{"compound": "Ti3GeO", "space_group": "Cmcm, no. 63", "system": "(130) face", "method": "DFT (r2SCAN)", "surface formation energy [J/m2]": 1.38}
{"compound": "CaPdIn4", "space_group": "Cmcm, no. 63", "method": "DFT (r2SCAN)", "calculated density [g/cm³]": 7.10, "formation energy with respect to competing phases [meV atom⁻¹]": 11, "E_coh per atom [eV/atom]": 3.16, "N(EF) [per eV per atom]": 0.32}
{"compound": "Ba3NiTa2O9", "space_group": "P-3m1, no. 164", "method": "Meep, on r2SCAN with the gap of HSE06", "248 nm extinction ratio as a wire-grid polarizer [dB]": 0.2, "wire-grid transmittance T at λ = 248 nm [%]": 100}
{"compound": "AgSn2Se3", "space_group": "Immm, no. 71", "method": "r2SCAN+rVV10", "a* minus b* in the CIE L*a*b* colour space": -3.0}
{"compound": "SrZnV(PO4)2", "space_group": "P-1, no. 2", "method": "r2SCAN+U", "modulus of rigidity (G) [GPa]": 45, "tensile modulus [GPa]": 115}
{"compound": "BiAuO2", "space_group": "P2_1/m, no. 11", "method": "r2SCAN with the gap of HSE06, with independent particles", "maximum principal long-wavelength index of refraction": 2.56, "WDD single-effective-oscillator energy Eo [eV]": 5.5}
{"compound": "CaH4P2O8", "space_group": "P-1, no. 2", "method": "the Bethe-Salpeter equation for an X-ray absorption spectrum (on r2SCAN's bands)", "remark": "at one of P's 2 sites", "σ_abs at the first P K-edge XAS peak (BSE) [Mb]": 1.03}
{"compound": "Hg2ZnSe3", "space_group": "Imm2", "system": "temperature: 300", "method": "Boltzmann equation in r2SCAN+rVV10", "remark": "without scattering by electrons", "Tr(κL)/3 at 300 K from DFT (r2SCAN) and the Boltzmann transport equation [W m-1 K-1]": 0.59, "smallest eigenvalue of the κL tensor at 300 K (r2SCAN-BTE) [W m-1 K-1]": 0.43, "r2SCAN Boltzmann-transport lattice thermal conductivity anisotropy (highest/lowest direction) at 300 K": 2.02}